Calculated properties

[DFT (PBEsol)] AuGeInSe₄ [I4̄]: E_form = -0.27 eV/atom
[hybrid DFT (HSE06)] Li₄Pd [Immm]: E_form = -0.26 eV/atom
[DFT-LDA] CoSiV [F4̄3m]: E_form = -0.65 eV/atom
[hybrid DFT (HSE06)] Hg₄SSeTe₂ [Cm] (remark: doubtful: it includes the strain energy of another functional's geometry): E_form = -0.23 eV/atom
[SevenNet-l3i5 (machine-learned potential)] Ba4GeTeIBr [Imma], Imma order with 50% unlike pairs: E_form = -1.49 eV/atom
[DFT-LDA] Ga₂Sb₂Se₃Te₃ [P2/m]: E_form = -0.20 eV/atom
[LAK] AgAu₄Sc₅ [P4/mmm] (remark: doubtful: it includes the strain energy of another functional's geometry): E_form = -0.64 eV/atom
[optB88-vdW] C₂Ge₇Sn₃ [Cm]: E_form = 0.43 eV/atom